First-principles data

## ZrTiGa2 (Pmmm)
r²SCAN results
ρλ along the worst axis: 20.3 ×10⁻¹⁶ Ω m²

## HfNbMn2 (I4/mmm)
r²SCAN results
ρλ along the worst axis: 31.5 ×10⁻¹⁶ Ω m²

## Y2NiAl4Ge2 (I4/mmm)
r²SCAN results
ρλ along the worst axis: 72.2 ×10⁻¹⁶ Ω m²

## Ta5VRh2 (P-4m2)
r²SCAN results
ρλ along the worst axis: 17.9 ×10⁻¹⁶ Ω m²

## V4GeC2P (P-6m2)
r²SCAN results
ρλ along the worst axis: 12.1 ×10⁻¹⁶ Ω m²

## TiCuGaGe (P4/nmm)
r²SCAN results
ρλ along the worst axis: 12.4 ×10⁻¹⁶ Ω m²

## La5Ga3 (I4/mcm)
r²SCAN results
ρλ along the worst axis: 69.6 ×10⁻¹⁶ Ω m²
degree of spin polarization of the current: -3 %

## BaAg3Ga2 (C2/m)
r²SCAN results
ρλ along the worst axis: 30.1 ×10⁻¹⁶ Ω m²

## Ca8NiAu2 (C2/m)
r²SCAN results
ρλ along the worst axis: 38.2 ×10⁻¹⁶ Ω m²

## SrAu8Bi3 (R3m)
r²SCAN results
ρλ along the worst axis: 38.9 ×10⁻¹⁶ Ω m²

## Ca3AgZn (P21/m)
r²SCAN results
ρλ along the worst axis: 27.3 ×10⁻¹⁶ Ω m²

## AgSnTeSe4 (Imma)
r²SCAN+rVV10 results
ρλ along the worst axis: 63.2 ×10⁻¹⁶ Ω m²